First-principles data

The initial uptake of bis(cyclopentadienyl)ruthenium with no inhibitor on clean W(110) vs. amorphous SiO2 with 4.1 OH/nm² (precursor at 10 Pa) was studied in transition-state theory on rev-vdW-DF2//r²SCAN+rVV10 (no better than guessing on published processes) (remark: this method missed its lab check on sticking probabilities; first steps on ideal surfaces, not a film's selectivity; one patch of a glass that a learned potential made; the slab has a lower form; this approach missed its lab check on selectivity; uptake on W(110) may be too high), where its log10 uptake rate on W(110) minus log10 uptake rate on SiO2 at 150 °C equals 18.1, its log10 uptake rate on W(110) minus log10 uptake rate on SiO2 at 250 °C equals 14.6 and its log10 uptake rate on W(110) minus log10 uptake rate on SiO2 at 350 °C equals 12.2.